Simulation summary

NbW2CN2 (Cm), biaxial ε∥ = -0.75%, (001) plane by PBEsol -> volume 10.2 Å^3/atom